Simulation summary

Q: What does DFT-PBEsol give for the (001) surface plane of IrCo [I41/amd] (d_slab = 9.3 Å) (remark: doubtful)?
A: The workfunction is 5.37 eV.